Computed values

r2SCAN, of the electrons alone, at long wavelengths gives Al₂CaO₄ (space group P2₁/m, monoclinic) a birefringence of 0.052 and an index of refraction (n) of 1.732. In experiments on Al2CaO4 (P21/c), the size of the birefringence is 0.02 (single crystal, at 589 nm) and the refractive index is 1.643 (at 589 nm).
r2SCAN+U+rVV10 predicts that Fe₂O₃CF₄ (space group P2₁/c, monoclinic) has a volume of 13.4 Å3/atom.
DFT-r2SCAN predicts that a (001) slab of Bi₆PbO₁₂ (space group P1̄, triclinic) has an E_vac − E_VBM of 5.08 eV.
Boltzmann equation in PET-MAD, on a structure that the potential relaxed and DFT didn't predicts that Al₅Ga₃O₁₂ (space group Cm, monoclinic) (temperature: 300) has a mean lattice thermal conductivity κ_L at 300 K (BTE, machine learning potential) of 19.35 W/m·K, a κ_L along the highest-κ_L direction (BTE, MLIP, 300 K) of 27.87 W/m·K, a smallest eigenvalue of κ_lat (ML potential, phonon BTE, T = 300 K) of 14.05 W/m·K, a ratio of largest to smallest principal lattice thermal conductivity at 300 K from the phonon Boltzmann equation with a machine-learnt potential of 1.98, an isotropic average of κ_l at 300 K in the absence of isotopic disorder (MLFF-based Boltzmann transport calculation) of 19.55 W/m·K and an average phonon broadening relative to mode frequency at 300 K from the BTE with a machine-learning force field of 0.93 %.
DFT-HSE06 predicts that TiMgF₆ (space group R3̄, rhombohedral) has a calculated lowest direct bandgap of 7.05 eV.
DFT-r2SCAN predicts that Ta₄Sr₃NaO₁₂ (space group Im3̄, cubic) has a heat of formation of -3.09 eV atom⁻¹.
r2SCAN+U predicts that TiCuGd₂O₆ (space group P1̄, triclinic) has a heat of formation of -3.10 eV atom⁻¹.
DFT-r2SCAN predicts that the (01-15) surface of Ga2AlO4 (space group R3m) has an E_surf of 1.08 J/m^2.
DFT-HSE06 gives CuHg2AlSe4 (space group I-42m) a volume of 25.5 Å3/atom.
DFT-PBEsol predicts that Ag₉Ba (space group C2/m, monoclinic) has a shear modulus G of 19 GPa and a Young's modulus of 53 GPa.
r2SCAN+rVV10 gives LiRb₃Cl₄ (space group R3̄c, rhombohedral) a net spin moment of 0.00 μB per atom.
DFT-r2SCAN gives W5Ir2B14 (space group Pmmn) a ρ of 12.21 g cm⁻³, a signed distance to the hull of all other phases (positive above) of 44 meV per atom, a cohesive energy per atom of 7.01 eV atom⁻¹ and a total density of states (TDOS) at E_F of 0.20 per eV per atom.
DFT-HSE06 predicts that BaTl₂Te₂ (space group R3̄m, rhombohedral) has an electron complexity factor (HSE06) of 8.6, a HSE06 electron effective mass along the lightest direction of 0.32 m0, an effective mass m* of electrons along the axis of largest mass from the HSE06 hybrid functional of 1.01 m0, a minimum same-k energy spacing from the lowest conduction band to the next near the conduction band minimum in HSE06 of 0.66 eV, an assured electron Fermi-surface complexity factor N_v*K* at the HSE06 level of 1.7 and an assured electron density-of-states effective mass (HSE06) of 0.64 m0.
DFT-r2SCAN gives Cu5MgGe2O8 (space group C2/m) (temperature: 300) a four-phonon contribution to the total scattering rate of heat-carrying phonons at 300 K (BTE, r2SCAN) of 10.0 % and a mean free path above which phonons carry half of the heat at 300 K (Boltzmann transport, r²SCAN) of 87.5 nm.
r2SCAN+rVV10, without spin-orbit coupling, averaged at 300 K, over all directions predicts that LiGa2SbTe2 (space group I-4m2) has a direction-averaged hole mass of 0.49 m0.
r2SCAN+D4 gives GeSe (space group P3m1, trigonal) a net spin moment of 0.00 μB per atom.
a learned potential, harmonic, on a structure that the potential relaxed and DFT didn't gives LaAu3In2 (space group P63/mmc) a wavenumber of the lowest-lying q = 0 optical phonon computed with an ML potential (negative for an unstable mode) of 30 1/cm, an ω_max(Γ) (MLIP, no LO-TO splitting) of 132 1/cm, a lowest vibrational wavenumber among modes that double the unit cell (machine-learned force field, negative when imaginary) of 18 1/cm, a MLIP minimum phonon frequency ω_min (negative if imaginary, otherwise 0) of 0 1/cm, a highest phonon wavenumber calculated with a machine-learning force field of 152 1/cm and an average phonon frequency from a machine-learning interatomic potential of 88 1/cm.
r2SCAN+rVV10 predicts that PbSn2Po2Te (space group I4/mmm) has a bulk modulus of 45 GPa.
DFT-r2SCAN predicts that IrSc₂Ba₃O₉ (space group P3̄m1, trigonal) has a volume of 13.9 Å3/atom.
r2SCAN+rVV10 gives OsK₂F₆ (space group P3̄m1, trigonal) a ρ of 4.95 g cm⁻³, a signed distance to the hull of all other phases (positive above) of -29 meV per atom and a cohesive energy per atom of 4.30 eV atom⁻¹.
r2SCAN+rVV10 gives Zn₂Ta (space group Fd3̄m, cubic) a shear modulus G of 111 GPa and a Young's modulus of 275 GPa.
Boltzmann equation in r2SCAN predicts that SnZnTeO₆ (space group P4₂nm, tetragonal) (temperature: 300) has an orientation-averaged phonon thermal conductivity at 300 K from r²SCAN Boltzmann transport calculations of 14.28 W/m·K, a r2SCAN phonon thermal conductivity κ_ph in the direction of poorest heat conduction at 300 K of 14.1 W/m·K, an anisotropy factor κ_lat(max)/κ_lat(min) at T = 300 K from the BTE with the r2SCAN meta-GGA of 1.04, a mean phonon Γ/ω at 300 K (r2SCAN BTE) of 1.26 % and an off-diagonal share of the lattice thermal conductivity at 300 K from r2SCAN Boltzmann transport of 2.31 %.
DFT-HSE06 gives Cd₂AsI (space group Pmn2₁, orthorhombic) a calculated lowest direct bandgap of 0.52 eV and a calculated band gap with SOC of 0.51 eV.
r2SCAN+rVV10 gives Sn(PO4)F (space group Pnma) a volume of 12.5 Å3/atom.